Computed values

r2SCAN gives the (110) facet of Na$_{2}$Li$_{2}$B$_{2}$O$_{5}$ (space group Cmcm, #63) (outermost layer a half-occupied layer of Na, subsurface Na) a surface formation energy of 0.6 J/m^2.
r2SCAN+U predicts that the (101) facet of FeSnF$_{6}$ (space group P-1, #2) (outermost layer F, subsurface 2 F) has a surface formation energy of 0.4 J/m^2.
r2SCAN predicts that the (100) facet of TaVO$_{5}$ (space group Pnma, #62) (outermost layer O, subsurface V) has a surface formation energy of 0.6 J/m^2.
r2SCAN+rVV10 gives the (010) facet of In$_{3}$AsSe$_{2}$S (space group Pmn2$_{1}$, #31) (outermost layer InAs, subsurface InS) a surface formation energy of 0.7 J/m^2.
r2SCAN gives the (001) facet of CaPtSi (space group Pnma, #62) (outermost layer Ca, subsurface Pt) a surface formation energy of 1.2 J/m^2.
r2SCAN predicts that the (100) facet of OsAl (space group Pm-3m, #221) (outermost layer a half-occupied layer of Al, subsurface Os) has a surface formation energy of 2.9 J/m^2.
r2SCAN predicts that the (100) facet of CaCu$_{4}$In (space group F-43m, #216) (outermost layer a half-occupied layer of Ca, subsurface 2 Cu) has a surface formation energy of 1.2 J/m^2.
r2SCAN predicts that the (21-34) facet of Mg$_{3}$WO$_{6}$ (space group R-3, #148) (outermost layer MgO, subsurface MgO$_{2}$ and MgW$_{2}$O$_{5}$) has a surface formation energy of 1.3 J/m^2.
r2SCAN gives the (0001) facet of rhombohedral tetraboron carbide (space group R-3m, #166) (outermost layer 3 B, subsurface C) a surface formation energy of 3.6 J/m^2.
r2SCAN+rVV10 gives the (0001) facet of BiSb$_{2}$Te$_{3}$ (space group P-3m1, #164) (outermost layer Te, subsurface Bi) a surface formation energy of 0.2 J/m^2.
r2SCAN predicts that the (010) surface of KNH2SO3 (space group Pbcm) (ending in 2 O over 2 H) has a surface formation energy of 0.2 J/m^2.
r2SCAN predicts that the (10-11) facet of lithium nitrate (space group R-3c, #167) (outermost layer a half-occupied layer of LiO$_{2}$, subsurface NO) has a surface formation energy of 0.4 J/m^2.
r2SCAN predicts that the (011) facet of Fe$_{5}$Co$_{6}$Al (space group Immm, #71) (outermost layer a half-occupied layer of Al, subsurface Co) has a surface formation energy of 2.9 J/m^2.
r2SCAN predicts that the (110) facet of rock-salt hafnium(IV) carbide (outermost layer a half-occupied layer of HfC, subsurface HfC) has a surface formation energy of 2.9 J/m^2. In the lab, HfC (phase not stated) shows a mean surface energy of 2.13 J/m² (1723 K, multiphase equilibrium).
r2SCAN+rVV10 gives the (100) surface of ThAs (space group Fm-3m) (ending in ThAs over ThAs) a surface formation energy of 1.1 J/m^2.
r2SCAN gives the (110) facet of RhAsO$_{4}$ (space group I4$_{1}$md, #109) (outermost layer 2 O, subsurface RhAs) a surface formation energy of 1.1 J/m^2.
r2SCAN gives the (010) facet of Yb$_{2}$Zn$_{3}$Ge$_{3}$ (space group C2/m, #12) (outermost layer Yb$_{2}$Zn$_{3}$Ge$_{3}$, subsurface Yb$_{2}$Zn$_{3}$Ge$_{3}$) a surface formation energy of 1.1 J/m^2.
r2SCAN gives the (110) facet of Li$_{2}$SrGeS$_{4}$ (space group I-42m, #121) (outermost layer a half-occupied layer of Li, subsurface S) a surface formation energy of 0.6 J/m^2.
r2SCAN predicts that the (001) facet of Ba$_{2}$CaO$_{2}$F$_{2}$ (space group I4/mmm, #139) (outermost layer F, subsurface Ba) has a surface formation energy of 0.5 J/m^2.
r2SCAN predicts that the (111) surface of CoIn3 (space group P42/mnm) (ending in half a plane of In over In) has a surface formation energy of 0.8 J/m^2.
r2SCAN gives the (11-1) facet of Fe$_{3}$Ga$_{4}$ (space group C2/m, #12) (outermost layer a half-occupied layer of Fe, subsurface FeGa) a surface formation energy of 1.4 J/m^2.
r2SCAN gives the (110) facet of ZnSc$_{2}$Se$_{4}$ spinel (outermost layer a half-occupied layer of ScSe$_{2}$, subsurface ZnScSe$_{2}$) a surface formation energy of 0.8 J/m^2.
r2SCAN predicts that the (210) facet of YPtZn (space group Pnma, #62) (outermost layer Pt, subsurface Y) has a surface formation energy of 1.2 J/m^2.
r2SCAN predicts that the (10-11) facet of TaNbC$_{2}$ (space group R-3m, #166) (outermost layer a half-occupied layer of Nb, subsurface C) has a surface formation energy of 2.8 J/m^2.
r2SCAN+rVV10 predicts that the (11-20) facet of CsScCl$_{3}$ (space group P6$_{3}$/mmc, #194) (outermost layer a half-occupied layer of Cl, subsurface CsScCl) has a surface formation energy of 0.3 J/m^2.
r2SCAN gives the (11-2) surface of beta-RuP4 (space group P-1) (ending in P over P, 2 P, P, P and 3 Ru) a surface formation energy of 1.2 J/m^2.
r2SCAN gives the (110) facet of chalcopyrite silver selenogallate (outermost layer Se, subsurface AgGa) a surface formation energy of 0.3 J/m^2.
r2SCAN gives the (100) facet of tetragonal rutile vanadium(IV) oxide (outermost layer O, subsurface V) a surface formation energy of 0.7 J/m^2.
r2SCAN gives the (100) facet of Ca$_{2}$PO$_{3}$N (space group Pnma, #62) (outermost layer CaN, subsurface a half-occupied layer of O, P and Ca) a surface formation energy of 1.3 J/m^2.
r2SCAN predicts that the (10-12) facet of LaAlSi$_{2}$ (space group P-3m1, #164) (outermost layer Al, subsurface LaSi$_{2}$) has a surface formation energy of 0.8 J/m^2.
r2SCAN gives the (0001) facet of LiTbSe$_{2}$ (space group R-3m, #166) (outermost layer a half-occupied layer of Li, subsurface Se) a surface formation energy of 0.3 J/m^2.
r2SCAN predicts that the (10-1) surface of RbVO2(SeO4)·3H2O (space group P21) (ending in half a plane of Rb2O2 over H) has a surface formation energy of 0.3 J/m^2.